Calculated properties

## zinc blende GaN with Zn on 25% of the cation sites and Nb on 12.5% of the cation sites, stress-free, one quasi-random Ga30Zn12Nb6N48 cell
r2SCAN+rVV10 results
remark: not checked against measurements
lattice parameter a: 4.558 Å

## baddeleyite-type hafnium oxide, Hf-site Rh (RhHf), total spin moment of 0 μB in the -3 charge state and 1 μB in the -4 charge state, with a metastable structure in the -3 charge state
HISS results
remark: a lower electronic state was found; one charge is never the lowest (negative U); the host also self-traps holes; such values missed their lab check
full width at half maximum of the emission band at 0 K for hole capture at charge -4: 0.51 eV

## otherwise H-terminated Si(001)-(2×1), reaction SiH2Cl2(g) → SiHCl2* + H* (dissociative adsorption) at neighbouring atoms of two dimers in one row (bare Si and bare Si), surface cell area 2.36 nm²
RPBE//r2SCAN+rVV10 results
remark: r2SCAN+rVV10 missed its lab check on barriers; a barrierless path may exist
energy barrier measured from the adsorbed state: 0.09 eV
TS energy vs. separated reactants: 0.19 eV
reverse barrier height E_b,rev: 2.07 eV
max(E_j − E_i) over all states i and later states j of the reaction path: 0.19 eV

## MeOH adsorbed on chlorinated rutile TiO2(110), with 2.6 terminal Cl and 2.6 bridging Cl per nm², undissociated, 0.87 molecules/nm²
r2SCAN+rVV10 results
remark: not checked against measurements; depends on the slab's thickness
adsorption energy, defined as E(adsorbate/surface) − E(surface) − E(free adsorbate): -1.51 eV